Simulation summary

HSE06 predicts that NaBaBi (P-62m) has a calculated least direct gap of 0.84 eV and a calculated band gap with spin-orbit coupling of 0.39 eV.
r²SCAN gives KFe2Al3Si2O10(OH)2 (#1) a bulk modulus of 59 GPa.